Simulation summary

SOGGA11 run on Mg4AuCu (#97) finished: ΔHf = -0.3 eV atom⁻¹
MACE-MPA-0 (machine-learned potential) run on Cs2KMoI6 (Fm-3m) finished: ΔHf = -1.1 eV atom⁻¹
SCAN+rVV10 run on Y2CuAu (#225) finished: N(E) within ~0.2 eV of EF = 0.511 states/eV per atom, mean carrier speed at the Fermi energy = 5.110 10⁵ m/s
r²SCAN run on Mg2Mn2SeTe3 (#115) (remark: not the ground state) finished: cell volume per atom = 31 A^3/atom
PBEsol run on Bi2Te2O7 (#12), -2% uniaxial strain along [100] (remark: without LO-TO splitting) finished: ω_max(Γ) = 681 cm-1
r²SCAN run on NbWMoSi6 (#42) finished: N(E) within ~0.2 eV of EF = 0.273 states/eV per atom
evGW0@r2SCAN run on GaAs (#136), +3.6% biaxial strain in the (001) plane finished: computed energy band gap = 0.9 eV; vs experiment: unstrained GaAs (zincblende, F-43m): band gap 1.4 eV
LDA run on TlBiSe2 (#160) (remark: without LO-TO splitting) finished: ω_max(Γ) = 152 cm-1
r²SCAN run on Fe2Rh (Fd-3m) finished: N(E) within ~0.2 eV of EF = 1.038 states/eV per atom, near-EF spin polarization = -75.12 %, maximum site-projected spin moment = 2.871 Bohr magnetons
LDA run on L12 TiIr3 (Pm-3m), +2% biaxial strain in the (001) plane, other dimensions held finished: minimum optical phonon frequency ω_min at the Γ point (imaginary modes negative) = 121.1 cm-1
PBEsol run on FeRh3Al2 (P4/mmm), -1.5% uniaxial strain along [100] finished: net magnetization = 0.7 Bohr magnetons per atom
HSE06 run on HgO (#154) finished: computed lowest direct band-gap energy E_dir = 2.785 eV
MACE-MPA-0 (machine-learned potential) run on B4Al3Sb4As3 (#160) finished: minimum optical phonon frequency ω_min at the Γ point (imaginary modes negative) = 32.83 cm-1
PET-OMAD-S (machine-learned potential) run on Cu2Ga3 (#164), +1.5% uniaxial strain along [0001] (remark: without LO-TO splitting) finished: ω_max(Γ) = 204 cm-1
DD-PBE0 run on Ba4PCl5 (Immm) finished: computed energy band gap = 3.3 eV
BEEF-vdW run on SrZn2As2 (#139) finished: ΔHf = -0.6 eV atom⁻¹
HSE06 run on Si5C4Ge (#82) finished: computed lowest direct band-gap energy E_dir = 1.761 eV
MACE-MPA-0 (machine-learned potential) run on TiRu3RhAl3 (#38) finished: cell volume per atom = 14 A^3/atom
PBEsol run on HfCoNiGa (#44) finished: unit-cell edge length a = 4.227 Å, lattice constant b = 4.228 Å, c = 5.969 Å, crystal density = 11.39 g/cm³, average nearest-neighbor distance ⟨dNN⟩ = 2.587 Å, mean nearest-neighbour (NN) distance of hafnium for a coordination number of 8 = 2.587 Å
HISS run on Hf6N2O (#162) finished: bulk elastic modulus = 197 GPa
PBEsol+DMFT run on T′-La2CuO4 (I4/mmm), -2.25% biaxial strain in the (100) plane finished: largest long-lived d-shell local moment in the paramagnetic state = 0.162 Bohr magnetons, largest instantaneous d-electron local moment = 0.737 Bohr magnetons, quasiparticle mass renormalization = 1.508
r²SCAN run on HfSiO4 (I41/amd), +1.5% shear strain between [110] and [001] finished: strain energy = 0.904 meV per atom, shearing stress (τ) = 1.790 GPa
r²SCAN run on LaNi2Al3 (#191) finished: crystal density = 5.545 g/cm³, average nearest-neighbor distance ⟨dNN⟩ = 2.638 Å, unit-cell edge length a = 5.378 Å, c = 4.031 Å, average of the 6 shortest interatomic distances from the Ni site = 2.544 Å
HSE06+D3(BJ) run on BSF (#160), on the lattice of BSeF finished: computed energy band gap = 5.0 eV